EuAg in Pnma
functional: LDA (VWN)
net moment: 3.57 μB/atom